Simulation summary

Task: estimate the HSE06 result for Ru2Al in P-3m1 (remark: not the ground state).
Answer: mean density of states in a window of roughly ±0.2 eV centred on EF 0.132 states/eV per atom, spin polarization ratio near the Fermi energy -14.74 % and largest local magnetic moment (spin contribution) 1.631 μ_B

Task: estimate the HSE06 result for IrPdO4 in Cmmm (+2.25% biaxial strain in the (001) plane, other dimensions held).
Answer: mean density of states in a window of roughly ±0.2 eV centred on EF 0.130 states/eV per atom, spin polarization ratio near the Fermi energy -26.23 %, largest local magnetic moment (spin contribution) 0.605 μ_B, strain energy Es 17.57 meV atom⁻¹ and average in-plane stress (tensile positive) 11.26 GPa

Task: estimate the HISS+SOC result for Nb3AlC2N2 in P3m1, trigonal.
Answer: mean density of states in a window of roughly ±0.2 eV centred on EF 0.343 states/eV per atom

Task: estimate the SCAN result for BaNiCu2 in R-3m, rhombohedral.
Answer: mean density of states in a window of roughly ±0.2 eV centred on EF 0.540 states/eV per atom and mean Fermi speed 4.873 10⁵ m/s

Q: What does BLYP give for Y2InSe in R-3m, rhombohedral?
A: The mean density of states in a window of roughly ±0.2 eV centred on EF is 0.467 states/eV per atom and the mean Fermi speed is 4.737 10⁵ m/s.

Q: What does r2SCAN give for LaPt2Au in P4/mmm, tetragonal?
A: The mean density of states in a window of roughly ±0.2 eV centred on EF is 0.328 states/eV per atom and the mean Fermi speed is 4.220 10⁵ m/s.

Q: What does HSE06 give for MgY3C in Pm-3m, cubic (on the lattice of MgY3O)?
A: The mean density of states in a window of roughly ±0.2 eV centred on EF is 1.069 states/eV per atom.

Task: estimate the r2SCAN result for ordered InP0.25Sb0.75 in P3m1, trigonal.
Answer: mean density of states in a window of roughly ±0.2 eV centred on EF 0.039 states/eV per atom